Computed values

compound, symmetry, system, method, 100 × F_cubic/F_harmonic at classical thermal displacements, percentage contribution of four-phonon processes to the scattering of heat-carrying phonons, 100 × κC/(κP + κC)
Li2In2SiS6, "Cc, #9", temperature: 300 K, r²SCAN, 18, 10, 8
Ba3Ge2B6O16, "P-1, #2", temperature: 600 K, r²SCAN, 19, 34, 50